DFT results

Compound & System & Functional & Remark & Result \\
\hline
bare β-Si₃N₄ (0001) surface & N atom (bonded to 2 C and Ti) of intact adsorbed Ti(NMe2)4, adsorbate coverage of 0.67 per nm² & HSE06 ΔSCF on r2SCAN+rVV10 geometries & its lab check passed, but had no case like this; the surface is metastable, as it has a lower form; at best metastable, as a reacted form is lower; less sure, as electrons probably drifted into a level that the hole pulls down & N 1s binding energy (referenced to the vacuum level of the adsorbate-free surface, calibrated to one measured line) 405.06 eV; ΔEB(N 1s) relative to the substrate line 2.41 eV \\
α-cristobalite SiO₂(101) surface with 4.9 single silanol groups per nm² & N atom (in C7H14HfN3; bonded to 2 H, N and Hf) of the adsorbed product of the step O-Hf(C5H5)(NMe2)2* + N2H4 → O-Hf(C5H5)(NMe2)(NHNH2)* + HNMe2 (earlier: HfCp(NMe2)3 binds at O-H and loses NMe2 as HNMe2), adsorbate coverage of 0.61 per nm² & PBEsol ΔSCF on r2SCAN+rVV10 geometries & its lab check passed, but had no case like this; the product may have lower forms & N 1s binding energy (referenced to the vacuum level of the adsorbate-free surface, calibrated to one measured line) 406.76 eV \\